strontium mercury arsenide Sr2HgAs2 (#36) by r2SCAN+rVV10 → net magnetization 0.00 Bohr magnetons per atom
NaSn2Br5 (C2/c) by r2SCAN+rVV10 → net magnetization 0.00 Bohr magnetons per atom
Ta3AsSe3 (P63/m) by PBEsol → net magnetization 0.00 Bohr magnetons per atom
intermetallic SrMgPd (#189) by r2SCAN → net magnetization 0.00 Bohr magnetons per atom
scandium molybdenum boride ScMo3B4 (#38) by r2SCAN → net magnetization 0.00 Bohr magnetons per atom
sodium copper fluoride NaCuF4 (#140) by r2SCAN → net magnetization 0.00 Bohr magnetons per atom
intermetallic Na2ZrHg3 (#123) by r2SCAN → net magnetization 0.00 Bohr magnetons per atom
marcasite-type RuTe2 by r2SCAN → net magnetization 0.00 Bohr magnetons per atom
ordered Mg0.25Hg0.75 (#44) by r2SCAN → net magnetization 0.00 Bohr magnetons per atom
SbSeBr (#62) by optB86b-vdW → net magnetization 0.00 Bohr magnetons per atom
strontium nickel silicide Sr2Ni5Si3 (#166) by r2SCAN+rVV10 → net magnetization 0.00 Bohr magnetons per atom
intermetallic Au2BeSn (#123) by r2SCAN → net magnetization 0.00 Bohr magnetons per atom